DFT results

CaMg(AsO4)F (C2/c) by HSE06 → computed Eg 6.32 eV
NaYZrS4 (P2/m) by HSE06 → computed Eg 2.01 eV
BeP2 (I4_1/amd) by r²SCAN → computed Eg 0.00 eV
ThNH (P6_3/mmc) by HSEsol → computed Eg 2.60 eV
Ag5PTe4 (Cmc2_1) by HSE06 → computed Eg 0.71 eV
Mg3CrN4 (Pmn2_1) by HSE06 → computed Eg 2.91 eV
ThMoO4(TeO3) (P3m1) by HSE06 → computed Eg 5.20 eV
Nb2Co7Pt11 (P4/mmm) by r²SCAN → computed Eg 0.00 eV